DFT results

[DFT-PBEsol] Al2 Co8 Mo1 Ta1 (space group P3m1, #156): formation energy from the elements = -0.19 eV per atom
[DFT-HSE06] CdSiAs2 (space group Ama2) (remark: doubtful: it includes the strain energy of another functional's geometry): formation energy from the elements = -0.09 eV per atom; vs observed: CdSiAs2 (I-42d): formation enthalpy = -74.5 kJ/mol